Q: What does r2SCAN+rVV10 give for the reaction Mo(MeCp)(CO)2(NO) → C8H6MoNO3* + H* (by C-H scission; Mo(MeCp)(CO)2(NO) = dicarbonyl(methylcyclopentadienyl)(nitrosyl)molybdenum) on native copper oxide modeled as Cu2O(100) with 5.6 bridging OH nm⁻² (supercell area of 1.43 nm²)?
A: The transition-state Bader charge of the reacting Cu atom is 0.58 e, the transition-state Bader charge of the reacting O atom is -1.21 e, the transition-state Bader charge of the reacting C atom is -0.45 e and the transition-state Bader charge of the reacting H atom is 0.58 e.